Simulation summary

Formula	Space group	System	Functional	Remark	Surface energy [J/m2]
AlGaAu₂Ba(100) slab	P4/nmm	d_slab = 9.2 Å	hybrid DFT (HSE06)	doubtful: it includes the strain energy of another functional's geometry	0.74
CoY₃(001) slab	Pnma	d_slab = 15.4 Å	BEEF-vdW	doubtful: it includes the strain energy of another functional's geometry	1.20
Na2CdGeO4	I-4	(100) surface, 7.7 Å film	DFT (PBEsol)	-	0.94
BiSb₃Te₆(100) slab	Imm2	d_slab = 4.3 Å	hybrid DFT (HSE06)	doubtful: it includes the strain energy of another functional's geometry	0.09
In₃AuZr₄(110) slab	P4/mmm	d_slab = 11.0 Å	PET-OMAD-S (machine-learned potential)	-	1.39
LaCO(010) slab	C2/m	d_slab = 4.0 Å	DFT (PBEsol)	-	0.79
Fe₅Si(11-20) slab	P-3m1	d_slab = 3.9 Å	DFT (r2SCAN)	doubtful: it includes the strain energy of another functional's geometry	2.27
Cr₄Mo₃V₂(10-10) slab	P-3m1	d_slab = 7.3 Å	hybrid DFT (HSE06)	doubtful: it includes the strain energy of another functional's geometry	3.56
Si₅C₃(11-20) slab	P3m1	d_slab = 7.9 Å	MS-PBEl	doubtful: it includes the strain energy of another functional's geometry	1.33
Ti₂HfGe₂(100) slab	P4/mbm	d_slab = 10.4 Å	r2SCAN+SOC	doubtful: it includes the strain energy of another functional's geometry	2.27
Al₂In₃P₃As₂(100) slab	Imm2	d_slab = 8.2 Å	MACE-MPA-0+D3(BJ) (machine-learned potential)	-	0.79
Be3ZnO4	I-42m	(100) surface, 10.0 Å film	MS0	doubtful: it includes the strain energy of another functional's geometry	3.10
Mo₃Ta₅(010) slab	C2/m	d_slab = 4.8 Å	DFT (r2SCAN)	-	3.25
Zr2FeIn	P4/mmm	(110) surface, 11.1 Å film	rMS-RPBEl	doubtful: it includes the strain energy of another functional's geometry	1.45
m-HfO₂(100) slab	-	d_slab = 5.0 Å	PET-OMAD-S (machine-learned potential)	-	1.64
MgSbSe₂I(100) slab	C2/m	d_slab = 6.6 Å	hybrid DFT (HSE06)	-	0.16
Ga₂Mg₅Ba(100) slab	Immm	d_slab = 11.2 Å	HSE12	doubtful: it includes the strain energy of another functional's geometry	0.83
In₂Pt₅(010) slab	Cccm	d_slab = 12.2 Å	r2SCAN+SOC	doubtful: it includes the strain energy of another functional's geometry	1.77
Rb5H3Cl2	C2/m	(100) surface, 12.5 Å film	hybrid DFT (HSE06)	-	0.25
Ge₃Si₆C(11-20) slab	R3m	d_slab = 7.5 Å	DFT (PBEsol)	doubtful: the cells may differ in a second way, such as a distortion that only some of them made, so their differences needn't come from the stated change	0.95
AlGaIrCa(11-20) slab	R3m	d_slab = 4.3 Å	DFT (PBEsol)	-	1.21
Au5Ag6Sn	Immm	(001) surface, 6.1 Å film	PET-MAD-S 1.6 (machine-learned potential)	-	1.07
AuCuCs₂Cl₂Br₄(100) slab	I4/mmm	d_slab = 3.7 Å	DFT (r2SCAN)	-	0.18
Fe2CoNi4	R3m	(11-20) surface, 3.7 Å film	DFT (r2SCAN)	-	2.37
ZnCaSbH(11-20) slab	R3m	d_slab = 6.4 Å	DFT (PBEsol)	-	0.56
HgTl₂Br₄(001) slab	C2/m	d_slab = 14.8 Å	DFT-LDA	doubtful: it includes the strain energy of another functional's geometry	0.12
RhMnAs(11-20) slab	P6₃mc	d_slab = 6.0 Å	PET-OMat-S (machine-learned potential)	-	1.11
Ge₃C₂(110) slab	Imm2	d_slab = 8.1 Å	DFT (r2SCAN)	-	1.78
Ag₆La₅Sr(010) slab	Cmmm	d_slab = 8.0 Å	DFT (PBEsol)	-	0.89
BaCF(010) slab	C2/m	d_slab = 6.5 Å	r2SCAN+rVV10	-	0.67
IrScY(001) slab	Pnma	d_slab = 8.6 Å	hybrid DFT (HSE06)	doubtful: it includes the strain energy of another functional's geometry	1.17
Au4Ag3	Immm	(001) surface, 10.0 Å film	PET-OMAD-S (machine-learned potential)	-	1.27